Computed values

## Hf5Te4 in I4/m, Mo replacing Hf (Mo_Hf) (12-fold site), site fraction 1/15
SevenNet-l3i5 (machine-learned potential) results
energy of substitution: 0.76 eV

## CsHSe in R3m, Te replacing Se (Te_Se), site fraction 1/16
DFT-HSE06 results
energy of substitution: 0.52 eV

## KLaGeSe4 in P2_1, Cl replacing Se (Cl_Se) (site 4 of 4), site fraction 1/16
DFT-r2SCAN results
energy of substitution: 0.07 eV

## CuSnBi in F-43m, Sb replacing Sn (Sb_Sn), site fraction 1/8
DFT-r2SCAN results
energy of substitution: 0.17 eV

## WFePd6 in P4/mmm, Cu replacing Fe (Cu_Fe), site fraction 1/4
TM results
remark: doubtful: it includes the strain energy of another functional's geometry
energy of substitution: -0.66 eV

## SnSi7 in I-42m, Sb replacing Sn (Sb_Sn), site fraction 1/4
SCAN results
remark: doubtful: it includes the strain energy of another functional's geometry
energy of substitution: 0.56 eV

## NbAu in Cmme, W substituting for Nb, 1 in 16
r2SCAN+SOC results
remark: doubtful: it includes the strain energy of another functional's geometry
energy of substitution: 0.80 eV

## LaY2In3Te6 in C2/m, Cl substituting for Te (site 2 of 2), 1 in 18
DFT-PBEsol results
energy of substitution: -0.57 eV